{"compound": "natrolite (Na2Al2Si3O10·2H2O)", "method": "r2SCAN meta-GGA", "shortest H–O bond length [angstrom]": 0.97, "shortest Si–O bond length [angstrom]": 1.61, "shortest Al–O bond length [angstrom]": 1.74, "shortest Na–O bond length [angstrom]": 2.36}
{"compound": "ScRh4PdGa2", "space_group": "P4/mmm", "method": "r2SCAN meta-GGA", "shortest Rh–Ga bond length [angstrom]": 2.64, "shortest Rh–Pd bond length [angstrom]": 2.64, "shortest Sc–Rh bond length [angstrom]": 2.67}
{"compound": "tetragonal Ag2AuPSe4", "space_group": "I-4", "method": "r2SCAN+rVV10", "shortest P–Se bond length [angstrom]": 2.25, "shortest Au–Se bond length [angstrom]": 2.57, "shortest Ag–Se bond length [angstrom]": 2.61}
{"compound": "monoclinic C5H4ClGeNOS", "space_group": "P21/c", "method": "r2SCAN+rVV10", "shortest H–C bond length [angstrom]": 1.08, "shortest N–C bond length [angstrom]": 1.35, "shortest N–O bond length [angstrom]": 1.35, "shortest C–S bond length [angstrom]": 1.72, "shortest Ge–O bond length [angstrom]": 1.94, "shortest Ge–Cl bond length [angstrom]": 2.37}
{"compound": "monoclinic SrCa8Ir2", "space_group": "C2/m", "method": "r2SCAN meta-GGA", "shortest Ca–Ir bond length [angstrom]": 2.92, "shortest Sr–Ca bond length [angstrom]": 3.95}
{"compound": "tetragonal ScZr2Cu3", "space_group": "P4/mmm", "method": "r2SCAN meta-GGA", "shortest Sc–Cu bond length [angstrom]": 2.81, "shortest Zr–Cu bond length [angstrom]": 2.82}
{"compound": "K3NaFeCl6", "space_group": "C2/m", "method": "r2SCAN+U+rVV10", "shortest Fe–Cl bond length [angstrom]": 2.50, "shortest Na–Cl bond length [angstrom]": 2.74, "shortest K–Cl bond length [angstrom]": 3.05}
{"compound": "triclinic C22H20CdN6O10", "space_group": "P-1", "method": "r2SCAN+rVV10", "shortest O–H bond length [angstrom]": 0.98, "shortest C–H bond length [angstrom]": 1.08, "shortest N–H bond length [angstrom]": 1.08, "shortest C–O bond length [angstrom]": 1.22, "shortest C–N bond length [angstrom]": 1.32, "shortest C–C distance [angstrom]": 1.35}
{"compound": "tetragonal La9In4", "space_group": "I4/m", "method": "r2SCAN meta-GGA", "shortest La–In bond length [angstrom]": 3.27}
{"compound": "Cs2AsS5", "space_group": "P-1", "method": "r2SCAN+rVV10", "shortest S–S distance [angstrom]": 2.00, "shortest As–S bond length [angstrom]": 2.12, "shortest Cs–S bond length [angstrom]": 3.51}
{"compound": "triclinic HgWCl4", "space_group": "P-1", "method": "r2SCAN+U+rVV10", "shortest W–Cl bond length [angstrom]": 2.44, "shortest Hg–Cl bond length [angstrom]": 2.53}
{"compound": "trigonal ZnNi2Se3", "space_group": "P-3m1", "method": "r2SCAN meta-GGA", "shortest Ni–Se bond length [angstrom]": 2.31, "shortest Zn–Ni bond length [angstrom]": 2.64}
{"compound": "monoclinic Na4ScIn3Si8O24", "space_group": "C2", "method": "r2SCAN meta-GGA", "shortest Si–O bond length [angstrom]": 1.59, "shortest Sc–O bond length [angstrom]": 2.01, "shortest In–O bond length [angstrom]": 2.08, "shortest Na–O bond length [angstrom]": 2.36}
{"compound": "monoclinic Y4Ir2In5", "space_group": "P2/m", "method": "r2SCAN meta-GGA", "shortest Y–Ir bond length [angstrom]": 2.78, "shortest Ir–In bond length [angstrom]": 2.86, "shortest In–In distance [angstrom]": 2.97}
{"compound": "tetragonal AgCu2InF8", "space_group": "I-4", "method": "r2SCAN meta-GGA", "shortest Cu–F bond length [angstrom]": 1.90, "shortest In–F bond length [angstrom]": 2.14, "shortest Ag–F bond length [angstrom]": 2.39}
{"compound": "Rb2GdYO4", "space_group": "P-3m1", "method": "r2SCAN meta-GGA", "shortest Y–O bond length [angstrom]": 2.32, "shortest Gd–O bond length [angstrom]": 2.34, "shortest Rb–O bond length [angstrom]": 2.92}
{"compound": "monoclinic Ca2Pd3Sb2", "space_group": "C2/m", "method": "r2SCAN meta-GGA", "shortest Pd–Sb bond length [angstrom]": 2.70, "shortest Pd–Pd distance [angstrom]": 2.80, "shortest Ca–Pd bond length [angstrom]": 3.06}
{"compound": "monoclinic La8NiCu2", "space_group": "C2/m", "method": "r2SCAN meta-GGA", "shortest La–Cu bond length [angstrom]": 2.84, "shortest La–Ni bond length [angstrom]": 3.01}
{"compound": "CsMn(CN)3", "space_group": "Fm-3m", "method": "r2SCAN meta-GGA", "shortest C–N bond length [angstrom]": 1.17, "shortest Mn–C bond length [angstrom]": 1.91, "shortest Mn–N bond length [angstrom]": 1.94, "shortest Cs–N bond length [angstrom]": 3.60}
{"compound": "monoclinic CaAuSi2", "space_group": "P21/m", "method": "r2SCAN meta-GGA", "shortest Si–Si distance [angstrom]": 2.33, "shortest Au–Si bond length [angstrom]": 2.43, "shortest Ca–Si bond length [angstrom]": 3.09}
{"compound": "rhombohedral SrUCl6", "space_group": "R-3", "method": "r2SCAN+U", "shortest U–Cl bond length [angstrom]": 2.64, "shortest Sr–Cl bond length [angstrom]": 2.91}
{"compound": "tetragonal LaIr2Al9", "space_group": "I41/amd", "method": "r2SCAN meta-GGA", "shortest Ir–Al bond length [angstrom]": 2.59, "shortest La–Al bond length [angstrom]": 3.34}
{"compound": "VPd12Te3", "space_group": "P4/mmm", "method": "r2SCAN meta-GGA", "shortest Pd–Pd distance [angstrom]": 2.71, "shortest V–Pd bond length [angstrom]": 2.71, "shortest Pd–Te bond length [angstrom]": 2.79}
{"compound": "orthorhombic Tl3Al2(PO4)3", "space_group": "Pnma", "method": "r2SCAN meta-GGA", "shortest P–O bond length [angstrom]": 1.52, "shortest Al–O bond length [angstrom]": 1.79, "shortest Tl–O bond length [angstrom]": 2.74}